Simulation summary

Crystal; System; Theory; Remark; Result
Si0.5Ge0.5(100)(2×1) surface with one chlorine atom bonded to each end of every dimer; "surface Si atom (bonded to Cl and 2 Ge, and to O of the adsorbate; 1.7 Å below the adsorbate-free surface's top heavy atom) beside adsorbed atomic O, coverage 0.82 per nm²"; r²SCAN on r²SCAN+rVV10 geometries; "one random arrangement of the alloy; a bond of the surface opens"; "ground-state partial charge on Si from Bader analysis 1.81 e; Bader charge of Si with the core hole (hole charge included) 1.20 e"
amorphous HfO2 with 6.7 OH per nm²; Si atom (bonded to 3 H and N) of intact adsorbed SiH3(NMe2), coverage 0.84 per nm²; r²SCAN on r²SCAN+rVV10 geometries; one small patch, and a learned potential made the glass; "ground-state partial charge on Si from Bader analysis 2.72 e; Bader charge of Si with the core hole (hole charge included) 1.95 e; number of electrons gained by the adsorbate on core-hole formation from Bader analysis, which overestimates the charge transfer 0.14"